First-principles data

## dissociation of adsorbed SiCl3N(CH3)2 into adsorbed N(CH3)2 and adsorbed SiCl3 on the Ru/Si-terminated (110) surface of CsCl-type RuSi
harmonic transition-state theory on RPBE//rev-vdW-DF2 results
remark: only an estimate, as no saddle converged; the reactant is unbound in this method, so this means little
log10 of the forward rate constant in s⁻¹ (200 °C): -6.1
log10 of the forward rate constant in s⁻¹ (300 °C): -3.0
log10 of the forward rate constant in s⁻¹ (400 °C): -0.9

## cyclo[C(CH3)CH2CH2CH2CH]* → cyclo[C(CH3)CH2CH2CHCH]* + H* on Ir(211)
harmonic transition-state theory on r²SCAN+rVV10//rev-vdW-DF2 results
remark: the same calculation in rev-vdW-DF2 missed its lab check on barriers
log10 of the forward rate constant in s⁻¹ (200 °C): 11.2
log10 of the forward rate constant in s⁻¹ (300 °C): 11.6
log10 of the forward rate constant in s⁻¹ (400 °C): 11.8
log10 of the backward rate constant in s⁻¹ (300 °C, per site at unit coverages): 4.2
log10 of the reaction probability per collision from the gas (300 °C): 0.0

## CH3NH2* → CH2NH2* + H* on the Si-terminated TaSi2(10-12) surface
harmonic transition-state theory on rev-vdW-DF2 results
remark: this method missed its lab check on barriers
log10 of the forward rate constant in s⁻¹ (200 °C): -0.4
log10 of the forward rate constant in s⁻¹ (300 °C): 1.8
log10 of the forward rate constant in s⁻¹ (400 °C): 3.4
log10 of the backward rate constant in s⁻¹ (300 °C, per site at unit coverages): -0.8
log10 of the reaction probability per collision from the gas (300 °C): -6.7

## elementary step SiH3* → SiH2* + H* on the Si-terminated (210) surface of TiSi (cell with b < c < a)
harmonic transition-state theory on RPBE//rev-vdW-DF2 results
log10 of the forward rate constant in s⁻¹ (200 °C): 11.0
log10 of the forward rate constant in s⁻¹ (300 °C): 11.4
log10 of the forward rate constant in s⁻¹ (400 °C): 11.7
log10 of the backward rate constant in s⁻¹ (300 °C, per site at unit coverages): 12.2

## reaction NbH(Cp)* → NbH* + (Cp)* on Si-terminated NbSi2(10-12)
harmonic transition-state theory on r²SCAN+rVV10//rev-vdW-DF2 results
remark: the same calculation in rev-vdW-DF2 missed its lab check on barriers; no saddle, and the path may rise further
log10 of the forward rate constant in s⁻¹ (200 °C): -15.6
log10 of the forward rate constant in s⁻¹ (300 °C): -10.7
log10 of the forward rate constant in s⁻¹ (400 °C): -7.3

## Rh(CH2CHCH2)(CO)2* + O* -> Rh(CH2CHCH2)(CO)* + CO2* on Rh (211)
harmonic transition-state theory on rev-vdW-DF2 results
remark: this method missed its lab check on barriers; the saddle is only one stage's, and another may be higher; DFT didn't follow the whole path
log10 of the forward rate constant in s⁻¹ (200 °C, per site at unit coverages): -2.9
log10 of the forward rate constant in s⁻¹ (300 °C, per site at unit coverages): -0.2
log10 of the forward rate constant in s⁻¹ (400 °C, per site at unit coverages): 1.8
log10 of the backward rate constant in s⁻¹ (300 °C, per site at unit coverages): 2.8

## the reaction TaF* → Ta* + F* on N-terminated ε-TaN(10-11)
harmonic transition-state theory on RPBE//rev-vdW-DF2 results
log10 of the forward rate constant in s⁻¹ (200 °C): -2.9
log10 of the forward rate constant in s⁻¹ (300 °C): -0.3
log10 of the forward rate constant in s⁻¹ (400 °C): 1.6
log10 of the backward rate constant in s⁻¹ (300 °C, per site at unit coverages): 6.5

## decomposition of chemisorbed or physisorbed CH3C(C)CH2 to surface-bound CH3C(C)CH and H on Al/Ni-terminated NiAl(110)
harmonic transition-state theory on rev-vdW-DF2 results
remark: this method missed its lab check on barriers
log10 of the forward rate constant in s⁻¹ (200 °C): 3.0
log10 of the forward rate constant in s⁻¹ (300 °C): 4.7
log10 of the forward rate constant in s⁻¹ (400 °C): 6.0
log10 of the backward rate constant in s⁻¹ (300 °C, per site at unit coverages): 5.3

## reaction MoOCl4* + Si* → MoOCl3* + SiCl* on Mo/Si-terminated tetragonal MoSi2(110)
harmonic transition-state theory on rev-vdW-DF2 results
remark: this method missed its lab check on barriers; the barrier may be too low, as DFT didn't follow the whole path
log10 of the forward rate constant in s⁻¹ (200 °C, per site at unit coverages): 3.2
log10 of the forward rate constant in s⁻¹ (300 °C, per site at unit coverages): 4.8
log10 of the forward rate constant in s⁻¹ (400 °C, per site at unit coverages): 5.9
log10 of the backward rate constant in s⁻¹ (300 °C, per site at unit coverages): 1.3

## the reaction Ru(Cp)* → Ru(cyclo[CCHCHCHCH])* + H* on Ru(0001) precovered with 3.9 CN per nm², 1.02 nm² cell
harmonic transition-state theory on r²SCAN+rVV10//rev-vdW-DF2 results
remark: the same calculation in rev-vdW-DF2 missed its lab check on clean surfaces' barriers
log10 of the forward rate constant in s⁻¹ (200 °C): 3.8
log10 of the forward rate constant in s⁻¹ (300 °C): 5.4
log10 of the forward rate constant in s⁻¹ (400 °C): 6.6
log10 of the backward rate constant in s⁻¹ (300 °C, per site at unit coverages): 5.7

## Co(CO)2(NO)(ads) → Co(CO)2(ads) + NO(ads) on mixed-terminated (Co/Si) CoSi2(110)
harmonic transition-state theory on RPBE//rev-vdW-DF2 results
log10 of the forward rate constant in s⁻¹ (200 °C): 8.4
log10 of the forward rate constant in s⁻¹ (300 °C): 9.2
log10 of the forward rate constant in s⁻¹ (400 °C): 9.8
log10 of the backward rate constant in s⁻¹ (300 °C, per site at unit coverages): 6.2

## the reaction CHCCC* → CCC* + CH* on Al-terminated θ-CuAl2(001)
harmonic transition-state theory on RPBE//rev-vdW-DF2 results
remark: the surface itself rearranges
log10 of the forward rate constant in s⁻¹ (200 °C): -4.0
log10 of the forward rate constant in s⁻¹ (300 °C): -1.0
log10 of the forward rate constant in s⁻¹ (400 °C): 1.1
log10 of the backward rate constant in s⁻¹ (300 °C, per site at unit coverages): -0.7

## the reaction SiHOC(CH3)(CHC(CH3)(O))* → acac* + SiH* on Cu(111), acac: acetylacetonate
harmonic transition-state theory on r²SCAN+rVV10//rev-vdW-DF2 results
remark: the same calculation in rev-vdW-DF2 missed its lab check on barriers
log10 of the forward rate constant in s⁻¹ (200 °C): 5.8
log10 of the forward rate constant in s⁻¹ (300 °C): 7.0
log10 of the forward rate constant in s⁻¹ (400 °C): 7.9
log10 of the backward rate constant in s⁻¹ (300 °C, per site at unit coverages): 9.7

## reaction C6H6* → cyclo[CCHCHCHCHCH]* + H* on Si-terminated Mo3Si(110)
harmonic transition-state theory on RPBE//rev-vdW-DF2 results
remark: the reactant is unbound in this method, so this means little
log10 of the forward rate constant in s⁻¹ (200 °C): 2.4
log10 of the forward rate constant in s⁻¹ (300 °C): 4.1
log10 of the forward rate constant in s⁻¹ (400 °C): 5.3

## *BHBr → *BBr + *H over Mo(110)
harmonic transition-state theory on rev-vdW-DF2 results
remark: this method missed its lab check on barriers
log10 of the forward rate constant in s⁻¹ (200 °C): 10.1
log10 of the forward rate constant in s⁻¹ (300 °C): 10.6
log10 of the forward rate constant in s⁻¹ (400 °C): 11.0
log10 of the backward rate constant in s⁻¹ (300 °C, per site at unit coverages): 9.9

## decomposition of CH3CH2C* into CH3CHC* and H* over Ni/Si-terminated NiSi(010) (lattice constants ordered b < a < c)
harmonic transition-state theory on r²SCAN+rVV10//rev-vdW-DF2 results
remark: the same calculation in rev-vdW-DF2 missed its lab check on barriers
log10 of the forward rate constant in s⁻¹ (200 °C): 8.1
log10 of the forward rate constant in s⁻¹ (300 °C): 8.9
log10 of the forward rate constant in s⁻¹ (400 °C): 9.4
log10 of the backward rate constant in s⁻¹ (300 °C, per site at unit coverages): 5.3